Formula  Case  Functional  Remark  Lower bound on log10 of the ratio of uptake rates, Ru(0001) to SiOCH, at 150 °C  Lower bound on log10 of the ratio of uptake rates, Ru(0001) to SiOCH, at 250 °C  Lower bound on log10 of the ratio of uptake rates, Ru(0001) to SiOCH, at 350 °C  log10(uptake rate on Ru(0001) / uptake rate on SiOCH) at 150 °C, upper limit  log10(uptake rate on Ru(0001) / uptake rate on SiOCH) at 250 °C, upper limit  log10(uptake rate on Ru(0001) / uptake rate on SiOCH) at 350 °C, upper limit
Ru(0001) (bare) versus SiOCH, represented by methylated amorphous SiO2 with 2.8 Si–CH3 and 1.4 OH per nm²  initial uptake of tricarbonyl(1,3-cyclohexadiene)ruthenium after the inhibitor aniline (100 Pa; a full layer wherever it stays), P_prec = 10 Pa  transition-state theory on optB88-vdW//r²SCAN+rVV10 (no better than guessing on published processes)  r2SCAN+rVV10 missed its lab check on sticking probabilities; first steps on ideal surfaces, not a film's selectivity; one patch of a glass that a learned potential made; the limits are for a further step that takes 1 s or no time; the slab may have a lower form; this approach missed its lab check on selectivity; uptake on Ru(0001) is rough; uptake on SiOCH is rough  11.7  10.7  10.0  13.3  12.6  11.4